## rhodium silicide (RhSi) [Pnma, No. 62], Pt_Si defect
DFT-r2SCAN results
remark: not checked against measurements
ΔEf relative to the most stable Pt site (Rh-rich limit set by E_f = 0 for a native defect): 0.00 eV
ΔEf relative to the most stable Pt site (Si-rich limit set by E_f = 0 for a native defect): 5.79 eV
relative formation energy of Pt (most stable site = 0) at chemical potentials midway between the two limits: 2.69 eV

## copper dialuminide (CuAl2) [I4/mcm, No. 140], Pt_Cu defect
DFT-r2SCAN results
remark: not checked against measurements
ΔEf relative to the most stable Pt site (Cu-rich limit set by E_f = 0 for a native defect): 0.00 eV
ΔEf relative to the most stable Pt site (Al-rich limit set by E_f = 0 for a native defect): 0.00 eV
relative formation energy of Pt (most stable site = 0) at chemical potentials midway between the two limits: 0.00 eV

## RuAl [Pm-3m], Pt on Al's site
DFT-r2SCAN results
remark: not checked against measurements
ΔEf relative to the most stable Pt site (Ru-rich limit set by E_f = 0 for a native defect): 1.44 eV
ΔEf relative to the most stable Pt site (Al-rich limit set by E_f = 0 for a native defect): 3.34 eV
relative formation energy of Pt (most stable site = 0) at chemical potentials midway between the two limits: 2.39 eV

## MoSi2 [I4/mmm], Pt on Si's site
DFT-PBEsol results
remark: not checked against measurements
ΔEf relative to the most stable Pt site (Mo-rich limit set by E_f = 0 for a native defect): 0.00 eV
ΔEf relative to the most stable Pt site (Si-rich limit set by E_f = 0 for a native defect): 5.15 eV
relative formation energy of Pt (most stable site = 0) at chemical potentials midway between the two limits: 0.83 eV

## cobalt disilicide (CoSi2) [Fm-3m, No. 225], Pt_Si defect
RPBE results
remark: not checked against measurements
ΔEf relative to the most stable Pt site (Co-rich limit set by E_f = 0 for a native defect): 1.20 eV
ΔEf relative to the most stable Pt site (Si-rich limit set by E_f = 0 for a native defect): 2.55 eV
relative formation energy of Pt (most stable site = 0) at chemical potentials midway between the two limits: 1.87 eV